Calculated properties

| Crystal | Space group | Case | Functional | Remark | Surface formation energy [J m⁻²] |
|---|---|---|---|---|---|
| YAuO$_2$ (10$\bar{1}$0) surface | R$\bar{3}$m, #166 | t$_{film}$ = 10.2 Å | SG4 | doubtful: it includes the strain energy of another functional's geometry | 1.71 |
| HfZr2Ga2 | P4/mbm | (100) surface, 10.8 Å film | r2SCAN+rVV10 | - | 2.43 |
| LaBiO$_2$Te (100) surface | I4mm, #107 | t$_{film}$ = 6.1 Å | MACE-MPA-0 (machine-learned potential) | - | 0.79 |
| CuSiAsS | R3m | (11-20) surface, 7.5 Å film | HISS | doubtful: it includes the strain energy of another functional's geometry | 0.69 |
| WCo2Ni | I-4m2 | (100) surface, 3.5 Å film | DFT-r2SCAN | - | 2.92 |
| NaBaAgSnSe$_4$ (100) surface | I$\bar{4}$, #82 | t$_{film}$ = 14.8 Å | r2SCAN+SOC | - | 0.28 |
| BaCaSb | P4/nmm | (100) surface, 12.3 Å film | vdW-DF3-opt1 | - | 0.57 |
| LaPtSbO$_6$ (11$\bar{2}$0) surface | P312, #149 | t$_{film}$ = 7.9 Å | DFT-PBEsol | - | 1.49 |